Computed values

* (011)-oriented SrAl2S4 surface (#66), 2 S termination above Al: r²SCAN surface formation energy 0.27 J/m²
* ordered Hf0.5Zr0.5O2 (#7), aluminum substituting for zirconium complexed with aluminum substituting for zirconium, ordered arrangement of the alloy atoms: HSE06 (remark: the host may rearrange around Al_Zr–Al_Zr(0)) binding energy for Al_{Zr}^0 + Al_{Zr}^0 → (Al_{Zr}–Al_{Zr})^0 (> 0 is attractive) 1.40 eV
* (11-1)-oriented V2S3 surface (#2), 3 S termination above 4 V: r²SCAN electron work function 5.17 eV
* (10-11)-oriented La2TeF4 surface (#166), F termination above La, from the bulk band edges: HSE06 electron affinity χ 1.71 eV
* (111)-oriented Hf3GeO8 surface (#215), O termination above 3 O, from the bulk band edges: HSE06 electron affinity χ 1.97 eV
* (10-1)-oriented Na2Pr4O2Cl9 surface (#11), 2 Cl termination above Cl, from the bulk band edges: r²SCAN (remark: 4f levels left out) electron affinity χ 2.95 eV
* Ga2Te3 (#9), fluorine substituting for tellurium, at (0.13, 0.42, 0.36) on Wyckoff site 4a, growth optimized to form this defect: r2SCAN+rVV10 with HSE06 band edges E_f(q = +1, EF = E_VBM) 0.84 eV, E_f(q = 0, EF = E_VBM) 1.52 eV, E_f(q = -1, EF = E_VBM) 1.99 eV
* KBi2CuS4 (#36), vacant bismuth site, at (0, 0.35, 0.21), Wyckoff 4a: r2SCAN with HSE06 band edges (remark: further charges may be stable) no. of unpaired e⁻ (charge +1) 0.00, no. of unpaired e⁻ (charge -2) 1, no. of unpaired e⁻ (charge -3) 0.00
* wurtzite MgSe (P63mc), (11-20) surface, ending in MgSe over MgSe, from the bulk band edges: HSE06 electron affinity χ 3.17 eV
* monoclinic ZrO2 (P21/c), Se on O's site, site 4e at 0.43 0.17 0.66: HSE06 (remark: further charges may be stable) (4+/2+) thermodynamic transition level above the valence band edge 1.74 eV, (4+/2+) thermodynamic transition level below the conduction band edge 3.52 eV, (2+/0) thermodynamic transition level above the valence band edge 2.38 eV, (2+/0) thermodynamic transition level below the conduction band edge 2.87 eV
* Ba2Sn (#62), boron substituting for tin: r2SCAN with HSE06 band edges (2+/+) thermodynamic transition level above the valence band edge 0.02 eV, (2+/+) thermodynamic transition level below the conduction band edge 0.35 eV
* (120)-oriented Gd2WO6 surface (#19), 2 O termination above O, from the bulk band edges: HSE06 ionization potential (IP) 7.78 eV
* (001)-oriented La5B2N6 surface (#12), half a layer of La termination above N and, on the other side, half a layer of La termination above N and La: r²SCAN average surface energy 1.22 J/m², mean direction-averaged surface stress (tensile positive) 0.6 N/m
* zinc-blende GaAs (F-43m), interstitial Mn, in the growth that favours it most: r2SCAN with HSE06 band edges (remark: further charges may be stable) midgap formation energy 1.92 eV
* hexagonal tungsten bronze-type AlF3, silicon substituting for aluminum, Wyckoff position 8d at (0.25, 0.25, 0): r2SCAN with HSE06 band edges 300 K emission peak width (FWHM) for capture of a VBM hole by the -1 charge state 1.06 eV
* TiSn3O8 (#71), vacant titanium site: r2SCAN with HSE06 band edges (remark: further charges may be stable) (3-/4-) thermodynamic transition level above the valence band edge 1.98 eV, (3-/4-) thermodynamic transition level below the conduction band edge 1.79 eV